Simulation summary

TaNbC2 (space group P4/mmm), Ti substituting for Ta, 12.5% Ti / r2SCAN meta-GGA / near-Fermi-level density of states (DOS, window half-width ≈ 0.4 eV): 0.322 states/eV per atom
Ru<sub>2</sub>Cl<sub>3</sub>Br<sub>3</sub> (space group Pm), neutral antisite Br on the Cl sublattice (site 5 of 6), 32 atoms/cell / r2SCAN meta-GGA (remark: doubtful) / near-Fermi-level density of states (DOS, window half-width ≈ 0.4 eV): 0.544 states/eV per atom